Within r2SCAN+rVV10, the (0001) surface plane of PdLaAs (space group P6_3/mmc, hexagonal) is found to have a specific surface energy of 1.54 J m-2. The (10-14) surface plane of Ba2AgO2I (space group R-3m, rhombohedral) was studied in r2SCAN+rVV10, where its specific surface energy equals 0.44 J m-2. Within r2SCAN+rVV10, the (001) surface plane of Mo4NbB2As (space group I4/mcm, tetragonal) is found to have a specific surface energy of 2.42 J m-2. The (01-12) surface plane of OsBaO5 (space group R32, rhombohedral) was studied in r2SCAN+rVV10, where its specific surface energy equals 0.33 J m-2. Within PBE, the (111) surface plane of lanthanum hexaboride (space group Pm-3m, cubic) is found to have a specific surface energy of 1.56 J m-2. The (0001) surface plane of ZnCuS2 (space group P-3m1, trigonal) was studied in r2SCAN, where its specific surface energy equals 0.24 J m-2. Within r2SCAN, the (0001) surface plane of Pd2KCs2 (space group R-3, rhombohedral) (remark: may be polar) is found to have a specific surface energy of 0.17 J m-2. The (001) surface plane of SnSrCs3Cl7 (space group I4mm, tetragonal) (same facet, different termination) was studied in r2SCAN+rVV10, where its specific surface energy equals 0.17 J m-2. The (0001) surface plane of HgSb2O6 (space group P-31m, trigonal) was studied in r2SCAN+rVV10, where its specific surface energy equals 0.74 J m-2. Within PBE, the (110) surface plane of HgZr (space group P4/mmm, tetragonal) is found to have a specific surface energy of 1.24 J m-2. The (211) surface plane of AcSi2P2N7 (space group Pmn2_1, orthorhombic) was studied in r2SCAN (remark: may be polar), where its specific surface energy equals 1.93 J m-2. The (0001) surface of CaCdSi (space group P63/mmc) (another cut) was studied in r2SCAN, where its specific surface energy equals 1.08 J m-2.